DFT results

amorphous indium gallium zinc oxide with an atomic ratio of In:Ga:Zn = 1:2:1, H atom (neighbours Zn at 1.68 Å (which has 4 O), In at 2.02 Å (4 O); nearest O at 2.69 and 2.78 Å) at an O vacancy holding one H (charge 0; as H on metal; the missing O was bonded to 1 In, 1 Ga and 1 Zn; nearest metals Ga at 1.8 Å, Zn at 2.2 Å, In at 2.5 Å, Zn at 3.2 Å and Ga at 3.2 Å)
functional: HSE06 on r2SCAN geometries
remark: not checked against measurements; a learned potential made the glass; this form is never the stable one in HSE06
isotropic ¹H hyperfine coupling: 35.6 MHz
principal ¹H hyperfine value (smallest in size): 30.3 MHz
principal ¹H hyperfine value (middle in size): 30.9 MHz
principal ¹H hyperfine value (largest in size): 45.5 MHz

amorphous indium gallium zinc oxide with an atomic ratio of In:Ga:Zn = 1:1:2, H atom (neighbours Zn at 1.63 Å (which has 3 O), Zn at 1.82 Å (3 O); nearest O at 2.77 and 2.79 Å) at an O vacancy holding one H (charge 0; as H on metal; the missing O was bonded to 1 In and 2 Zn; nearest metals Zn at 1.7 Å, Zn at 2.0 Å, In at 2.3 Å, Zn at 3.0 Å and Zn at 3.1 Å)
functional: r2SCAN
remark: not checked against measurements; a learned potential made the glass; this form is never the stable one in HSE06
isotropic ¹H hyperfine coupling: 39.2 MHz
principal ¹H hyperfine value (smallest in size): 36.6 MHz
principal ¹H hyperfine value (middle in size): 37.3 MHz
principal ¹H hyperfine value (largest in size): 43.9 MHz

amorphous indium gallium zinc oxide with an atomic ratio of In:Ga:Zn = 5:1:6, H atom (neighbours Zn at 1.72 Å (which has 3 O), Zn at 1.79 Å (3 O); nearest O at 2.59 and 2.70 Å) at an O vacancy holding one H (charge 0; as H on metal; the missing O was bonded to 1 In, 1 Ga and 2 Zn; nearest metals Ga at 1.6 Å, In at 2.0 Å, Zn at 2.6 Å, Zn at 2.7 Å and Zn at 2.7 Å)
functional: HSE06 on r2SCAN geometries
remark: not checked against measurements; a learned potential made the glass; it may ionize in a larger cell; this form is never the stable one in HSE06
isotropic ¹H hyperfine coupling: 99 MHz
principal ¹H hyperfine value (smallest in size): 94.0 MHz
principal ¹H hyperfine value (middle in size): 96.0 MHz
principal ¹H hyperfine value (largest in size): 107 MHz

a-InGaO (In:Ga = 1:1), H that isn't a hydroxyl's at an O vacancy holding one H (charge 0; with one electron trapped on metals)
functional: r2SCAN
remark: not checked against measurements; a learned potential made the glass; such forms are almost never the stable ones; some sites may ionize in a larger cell; some sites have a separate and much higher structure than the next lower charge's
isotropic ¹H hyperfine coupling (mean over 12 sites): 41 MHz
isotropic ¹H hyperfine coupling (lowest of 12 sites): 8.0 MHz
isotropic ¹H hyperfine coupling (highest of 12 sites): 138 MHz
scatter (1σ) of the isotropic ¹H hyperfine coupling (over 12 sites): 45 MHz
isotropic ¹H hyperfine coupling (mean over the 3 sites where it's bonded to 2 In): 50 MHz
isotropic ¹H hyperfine coupling (mean over the 5 sites where it's bonded to 1 In and 1 Ga): 18 MHz

amorphous Ga2O3, H atom (neighbours Ga at 1.54 Å (which has 3 O), Ga at 1.93 Å (4 O); nearest O at 2.38 and 2.50 Å) at an O vacancy with one H 2.9 Å away (charge 0; as H on metal; the missing O was bonded to 3 Ga; the metals nearest to the vacant site are Ga at 1.4 Å, Ga at 1.8 Å, Ga at 2.6 Å, Ga at 3.4 Å and Ga at 3.5 Å)
functional: LAK on r2SCAN geometries
remark: not checked against measurements; a learned potential made the glass; this form is never the stable one in HSE06
isotropic ¹H hyperfine coupling: 2.0 MHz
principal ¹H hyperfine value (smallest in size): 0.4 MHz
principal ¹H hyperfine value (middle in size): 0.9 MHz
principal ¹H hyperfine value (largest in size): 4.8 MHz

amorphous indium gallium zinc oxide with an atomic ratio of In:Ga:Zn = 2:1:1, H atom (neighbours Ga at 1.63 Å (which has 4 O), Zn at 1.91 Å (4 O); nearest O at 2.35 and 2.44 Å) at an O vacancy with one H 3.2 Å away (charge 0; as H on metal; the missing O was bonded to 2 Ga and 1 Zn; the metals nearest to the vacant site are Ga at 1.8 Å, In at 1.9 Å, Zn at 1.9 Å, Ga at 3.2 Å and Ga at 3.3 Å)
functional: HSE06 on r2SCAN geometries
remark: not checked against measurements; a learned potential made the glass; this form is never the stable one in HSE06
isotropic ¹H hyperfine coupling: 6.1 MHz
principal ¹H hyperfine value (smallest in size): 4.7 MHz
principal ¹H hyperfine value (middle in size): 5.3 MHz
principal ¹H hyperfine value (largest in size): 8.4 MHz

amorphous InGaZnO4, H atom (neighbours Zn at 1.82 Å (which has 3 O), In at 1.88 Å (3 O); nearest O at 2.48 and 2.75 Å) at an O vacancy with one H 2.7 Å away (charge 0; as H on metal; the missing O was bonded to 1 In, 1 Ga and 1 Zn; the metals nearest to the vacant site are In at 2.0 Å, Zn at 2.1 Å, Zn at 2.3 Å, Zn at 3.1 Å and In at 3.2 Å)
functional: r2SCAN
remark: not checked against measurements; a learned potential made the glass; the structure isn't a minimum in HSE06; it may ionize in a larger cell; this form is never the stable one in HSE06
isotropic ¹H hyperfine coupling: 164 MHz
principal ¹H hyperfine value (smallest in size): 161 MHz
principal ¹H hyperfine value (middle in size): 163 MHz
principal ¹H hyperfine value (largest in size): 168 MHz

amorphous indium gallium zinc oxide with an atomic ratio of In:Ga:Zn = 10:1:1, H atom (neighbours Ga at 1.56 Å (which has 3 O); nearest O at 2.81 and 2.85 Å) at an O vacancy holding one H (charge 0; as H on metal; the missing O was bonded to 2 In and 1 Ga; nearest metals In at 2.1 Å, Ga at 2.2 Å, In at 2.4 Å, Zn at 3.8 Å and In at 3.9 Å)
functional: HSE06 on r2SCAN geometries
remark: not checked against measurements; a learned potential made the glass; it may ionize in a larger cell; this form is never the stable one in HSE06
isotropic ¹H hyperfine coupling: 48.1 MHz
principal ¹H hyperfine value (smallest in size): 44.3 MHz
principal ¹H hyperfine value (middle in size): 45.6 MHz
principal ¹H hyperfine value (largest in size): 54.3 MHz

a-GaZnO (Ga:Zn = 1:5), H atom (neighbours Zn at 1.64 Å (which has 2 O), Zn at 2.25 Å (4 O); nearest O at 2.83 and 2.85 Å) at an O vacancy holding one H (charge 0; as H on metal; the missing O was bonded to 4 Zn; nearest metals Zn at 1.9 Å, Zn at 2.0 Å, Zn at 2.1 Å, Zn at 2.4 Å and Zn at 3.6 Å)
functional: LAK on r2SCAN geometries
remark: not checked against measurements; a learned potential made the glass; this form is never the stable one in HSE06
isotropic ¹H hyperfine coupling: 81.4 MHz
principal ¹H hyperfine value (smallest in size): 79.2 MHz
principal ¹H hyperfine value (middle in size): 80.0 MHz
principal ¹H hyperfine value (largest in size): 85.1 MHz

amorphous In-Ga-Zn oxide (In:Ga:Zn = 1:1:4), H atom (neighbours Zn at 1.64 Å (which has 3 O), In at 2.13 Å (6 O); nearest O at 2.60 and 2.65 Å) at an O vacancy with one H 2.3 Å away (charge 0; as H on metal; the missing O was bonded to 1 In and 3 Zn; the metals nearest to the vacant site are Zn at 1.7 Å, Zn at 1.8 Å, Zn at 1.8 Å, In at 2.3 Å and Ga at 3.6 Å)
functional: r2SCAN
remark: not checked against measurements; a learned potential made the glass; it may ionize in a larger cell; this form is never the stable one in HSE06
isotropic ¹H hyperfine coupling: 146 MHz
principal ¹H hyperfine value (smallest in size): 143 MHz
principal ¹H hyperfine value (middle in size): 145 MHz
principal ¹H hyperfine value (largest in size): 149 MHz

amorphous indium gallium zinc oxide with an atomic ratio of In:Ga:Zn = 3:1:1, H atom (neighbours Zn at 1.74 Å (which has 3 O), In at 1.93 Å (5 O); nearest O at 2.46 and 2.49 Å) at an O vacancy holding one H (charge 0; as H on metal; the missing O was bonded to 2 In and 1 Zn; nearest metals In at 1.9 Å, Zn at 2.0 Å, In at 2.5 Å, Ga at 3.3 Å and In at 3.5 Å)
functional: LAK on r2SCAN geometries
remark: not checked against measurements; a learned potential made the glass; it may ionize in a larger cell; this form is never the stable one in HSE06
isotropic ¹H hyperfine coupling: 77.1 MHz
principal ¹H hyperfine value (smallest in size): 74.0 MHz
principal ¹H hyperfine value (middle in size): 74.5 MHz
principal ¹H hyperfine value (largest in size): 82.7 MHz